Formula, Symmetry, Case, Method, Remark, log₁₀ solubility of F (F/host atomic ratio) at 100 °C, log₁₀ solubility of F (F/host atomic ratio) at 400 °C, log₁₀ solubility of F (F/host atomic ratio) at 800 °C
Ta5N6, P63/mcm, "interstitial F, under 1 bar of F2, if no compound forms", PBEsol on rescaled r²SCAN geometries, "not checked against measurements; the real crystal is probably full of vacancies, unlike this ideal one", -7.6, -6.3, -5.7